## a-Ta2O5 with an OH site density of 4.7 sites/nm², reaction [C6H5N]H* + MoO2Cl2 → [C6H5N]MoOCl2(OH)* at a full inhibitor layer of aniline (bound by aniline + OH* → C6H6N* + H2O; 3.9 per nm²), 1.27 nm² cell
HSE06-D3(BJ)//r2SCAN+rVV10 results
remark: not checked against measurements; one patch of a glass that a learned potential made; the slab has a lower form
transition-state energy (relative to the separated reactants): 0.67 eV
activation barrier (from the adsorbed state): 1.34 eV
reaction energy (from the separated reactants to the adsorbed products): 0.40 eV